{"formula": "t-HfO2:Gd (P42/nmc) with 6.25% Gd on the cation sublattice and 1.56% charge-compensating V_O on the O sublattice", "case": "-2% biaxial strain relative to the polar phase's (111) plane, lowest-energy orientation for this phase, one Hf30Gd2O63 SQS cell", "xc": "r2SCAN+rVV10", "remark": "the tetragonal cell is distorted, and is tetragonal only on average", "effective coordination number of gadolinium": 7.2, "mean bond length of gadolinium atoms [angstrom]": 2.346, "effective coordination number of hafnium": 6.5, "mean bond length of hafnium atoms [angstrom]": 2.122, "effective coordination number of oxygen": 3.3, "mean bond length of oxygen atoms [angstrom]": 2.132}